{"formula": "orthorhombic Ga2Al2P2AsSb", "sg": "Pmm2", "xc": "DFT-PBEsol", "lowest optical phonon frequency at Γ (imaginary shown as negative) [cm^-1]": 65.45}
{"formula": "monoclinic Na2TeBr4I2", "sg": "C2/m", "xc": "DFT-r2SCAN", "lowest optical phonon frequency at Γ (imaginary shown as negative) [cm^-1]": 28.86, "mean high-frequency relative permittivity": 4.388, "mean long-wavelength refractive index": 2.095}
{"formula": "inverse perovskite InLa3O", "case": "+2.25% uniaxial strain along [110], other dimensions held", "xc": "DFT-PBEsol", "lowest optical phonon frequency at Γ (imaginary shown as negative) [cm^-1]": 78.79}
{"formula": "tetragonal Ti2SiC", "sg": "P4/mmm", "case": "+1% uniaxial strain along [100]", "xc": "DFT-r2SCAN", "lowest optical phonon frequency at Γ (imaginary shown as negative) [cm^-1]": -92.62}